compound & symmetry & system & functional & remark & result \\
\hline
Cl-covered Au(100) at a coverage of 5.9 Cl atoms/nm², starting from the clean surface & - & reaction 1/2 Cl2(g) → Cl(surface), simulation cell with a 1.34 nm² cross-section parallel to the surface & RPBE//r2SCAN+rVV10 & r2SCAN+rVV10 missed its lab check & mean reaction energy (from zero up to this coverage) -0.77 eV; mean reaction energy (from 3.0 per nm² up to this coverage) -0.69 eV \\
isolated In atom adsorbed at the B-type ledge of Al(111) (triangular microfacet geometry) & - & - & r2SCAN+rVV10 & this method missed its lab check on barriers & hopping barrier on the upper terrace 0.053 eV; hopping barrier along the step's foot 0.296 eV; barrier for descending the step by a hop, from its upper edge 0.145 eV; Ehrlich-Schwoebel barrier by a hop (descent saddle less terrace saddle) 0.144 eV; barrier for descending the step by exchange, from its upper edge 0.192 eV; Ehrlich-Schwoebel barrier by exchange (descent saddle less terrace saddle) 0.191 eV \\
clean α-Al$_2$O$_3$(0001) slab & - & surface O atom (bonded to 5 Al; 2.2 Å below the adsorbate-free surface's top heavy atom; one of 2 alike) beside intact adsorbed SnCl4, coverage 0.73 × 10¹⁴ cm⁻² & PBEsol ΔSCF on r2SCAN+rVV10 geometries & its lab check passed, but had no case like this; partly dissociated, with a bond stretched by over 18%; at best metastable, as a reacted form is lower & core-level O 1s binding energy (from the vacuum level of the adsorbate-free surface, calibrated to one measured line) 535.84 eV; core-level O 1s binding-energy shift (relative to the substrate's own line) 0.38 eV \\
Ir & Fm-3m & randomly placed Ag atoms on Ir sites, 12.0 per 100 lattice sites & DFT-PBEsol & - & density of states at the Fermi level 0.96 states/(eV atom) \\
molybdenite (MoS$_2$) & P6$_3$/mmc & pair made of a N dopant on a S site and a N dopant on a S site, 2H polytype, at the measured lattice, charge 0, D3h symmetry, local vibrational mode: the 2nd highest of 4, 2-fold degenerate & DFT-PBEsol & the structure may be metastable in r2SCAN & harmonic wavenumber 666 cm-1 \\
a-InGaZnO (In:Ga:Zn = 2:3:1) & - & O atom (bonded to 2 In and 1 Zn; 3.97 Å from the defect) at an O vacancy holding two H (charge +2; as one H on metal and a hydroxyl; the missing O was bonded to 1 In and 2 Ga; nearest metals Ga at 1.9 Å, In at 1.9 Å, Ga at 3.1 Å, Ga at 3.2 Å and Ga at 3.6 Å) & DFT-r2SCAN & not checked against measurements; a learned potential made the glass; includes a lasting rearrangement of the glass; without the cell's charged background, about 0.2 eV higher per unit of positive charge; with the core hole its sign may differ & initial-state O 1s binding-energy shift (relative to its element's mean in the defect-free film) -0.35 eV; initial-state O 1s binding-energy shift (relative to the same atom without the defect) -0.22 eV \\
isolated In atom dissolved in compacted a-SiO$_2$ & - & charge q = +2, E$_F$ − E$_{VBM}$ = E$_g$/2, mean of the per-cell minimum-energy sites & r2SCAN+rVV10 on r2SCAN geometries & not checked against measurements; the glass is a bond-switching model & solution energy (against bulk In) 3.11 eV; solution energy (against a free In atom) 0.46 eV \\
dicobalt hexacarbonyl tert-butylacetylene adsorbed on Si0.5Ge0.5(100)-(2×1), with one Cl on each dimer atom & - & non-dissociative adsorption, θ = 0.41 nm⁻² & r2SCAN+rVV10 & not checked against measurements; one random arrangement of the alloy & adsorption energy (negative if bound) -0.63 eV \\